Simulation summary

crystal	space group	case	functional	remark	result
2H-AlN	-	(V_N + V_Al) complex, charge +3, spin 3/2, about Cs symmetry, nucleus: Al with 4 N at 1.87 to 1.88 Å, 1.88 Å from the atom with the most spin, mean of 2 alike	HSE06 hybrid DFT	a state with opposed spins is lower; the ground state is unsure; the isotropic part lacks core polarization	²⁷Al isotropic hyperfine coupling constant -9.68 MHz; b(²⁷Al) = (A_∥ − A_iso)/2 0.47 MHz
dried amorphous SiO2 surface exposing strained Si sites (free OH density 1.4 nm⁻²)	-	reaction SiH4 → SiH3* + H*, 1.45 nm² slab cell, gas phase at 10 Pa	transition-state theory on r²SCAN+rVV10	this method missed its lab check on sticking probabilities; one patch of a glass that a learned potential made; the product can fall back, so it assumes a further step that takes 1 s; the slab has a lower form; with estimated vibrations	log10 of the site-normalized net reaction rate in s⁻¹ at 150 °C, with competing channels neglected -0.3; log10 of the site-normalized net reaction rate in s⁻¹ at 250 °C, with competing channels neglected 0.0; log10 of the site-normalized net reaction rate in s⁻¹ at 350 °C, with competing channels neglected -0.8; log10 of the site-normalized net reaction rate in s⁻¹ at 450 °C, with competing channels neglected -2.3
Nb1 Re1 Si1	Ima2, no. 46	r²SCAN geometry, c < a < b setting	HSE06 hybrid DFT	-	ρ₀λ product along a (constant mean free path approximation) 53.4 ×10⁻¹⁶ Ω m²; ρ₀λ product along b (constant mean free path approximation) 45.1 ×10⁻¹⁶ Ω m²; ρλ along the c axis at constant λ 67.0 ×10⁻¹⁶ Ω m²; product of bulk resistivity and electron mean free path ρ_0λ (constant λ, conductivity averaged over directions) 53.7 ×10⁻¹⁶ Ω m²
reaction Ru(hfac)* + O* → Ru* + CF3C(O)2CHC(CF3)O* on Ru(0001)	-	hfac: hexafluoroacetylacetonate	harmonic transition-state theory on RPBE//rev-vdW-DF2	the saddle is only one stage's, and another may be higher; a lower path, on which other bonds change too, may exist; the barrier may be far too high, as the path may not begin at the reactant's lowest pose; DFT didn't follow the whole path	base-10 logarithm of the per-site forward rate constant in s⁻¹ at 200 °C and unit coverages -4.8; base-10 logarithm of the per-site forward rate constant in s⁻¹ at 300 °C and unit coverages -1.6; base-10 logarithm of the per-site forward rate constant in s⁻¹ at 400 °C and unit coverages 0.7; log10 of the reverse rate constant in s⁻¹ at 300 °C, per site at unit coverages 5.4
cubic In2O3	-	B_i, +3 charge state, 1 × 10²⁰ defects per cm³, excluding phonon scattering by free carriers	r²SCAN + T-matrix and Boltzmann transport	this method missed its lab check on dopants that give free carriers; the defect's scattering is probably a little low	average phonon-defect relaxation rate 1/τ at 0.5 THz, force-constant change only 0.17 ns⁻¹; average phonon-defect relaxation rate 1/τ at 1 THz, force-constant change only 3.0 ns⁻¹; average phonon-defect relaxation rate 1/τ at 1.5 THz, force-constant change only 18 ns⁻¹; average phonon-defect relaxation rate 1/τ at 2 THz, force-constant change only 63 ns⁻¹; average phonon-defect relaxation rate 1/τ at 3 THz, force-constant change only 150 ns⁻¹; average phonon-defect relaxation rate 1/τ at 4 THz, force-constant change only 130 ns⁻¹
heavily carbon-doped InAs (F-43m, 1.1×10²¹ dopant atoms/cm³ on 6.25% of the arsenic sites)	-	without spin-orbit coupling, r2SCAN+rVV10 cell size and shape kept as before doping, periodically spaced neutral dopants	r2SCAN meta-GGA	not checked against measurements; the doped cell's gap is inverted	change in VBM energy due to doping, with the host atom cores as reference 0.049 eV; fraction of spectral weight preserved at the valence band edge 97 %; proportion of the VBM wavefunction residing on C 4.2 %; ΔE_CBM (doped minus undoped, host cores aligned) -0.103 eV; conduction-band-edge spectral weight after doping 96 %; C character at the bottom of the conduction band 3.7 %
amorphous 2:1:1 indium-gallium-zinc oxide	-	In atom (neighbours O at 2.13, 2.16, 2.16, 2.19, 2.22 and 2.27 Å; nearest metal In at 3.08 Å; 3.82 Å from the defect) at an O vacancy (charge +1; the missing O was bonded to 2 In and 2 Zn; nearest metals Zn at 2.2 Å, In at 2.2 Å, In at 2.3 Å, Zn at 2.5 Å and Zn at 3.5 Å)	HSE06 on r²SCAN geometries	not checked against measurements; a learned potential made the glass; it may ionize in a larger cell; this method's Ga and In couplings were 30 to 70% too small in two measured radicals; the isotropic part lacks core polarization; this form is never the stable one in HSE06	¹¹⁵In isotropic hyperfine coupling constant 101 MHz; weakest principal hyperfine coupling to the indium-115 nucleus 101 MHz; ¹¹⁵In A-tensor principal value (middle by absolute value) 101 MHz; largest-magnitude eigenvalue of the In-115 hyperfine matrix 102 MHz
AlHI2* dissociation to AlHI* + I* on the IrAl(110) surface exposing both Al and Ir	-	-	harmonic transition-state theory on r²SCAN+rVV10//rev-vdW-DF2	the same calculation in rev-vdW-DF2 missed its lab check on barriers; a bond is so stretched that an adsorbate may be little more than its pieces; the barrier may be too low, as DFT didn't follow the whole path	log10(k_f/s⁻¹) at 200 °C 9.5; log10(k_f/s⁻¹) at 300 °C 10.0; log10(k_f/s⁻¹) at 400 °C 10.3; log10 of the reverse rate constant in s⁻¹ at 300 °C, per site at unit coverages 4.6